Computed values

## Hf2Se3Te (space group No. 8)
vdW-DF-C09 results
remark: doubtful: it includes the strain energy of another functional's geometry
formation energy: -1.2 eV/atom

## AuFeTe2 (space group No. 164)
PET-OMat-S (machine-learned potential) results
formation energy: 0.1 eV/atom

## Cs2AgInCl6 double perovskite (space group No. 225)
GGA-PBEsol results
formation energy: -1.4 eV/atom

## SnGeF4 (space group C2221)
GGA-PBEsol results
formation energy: -2.2 eV/atom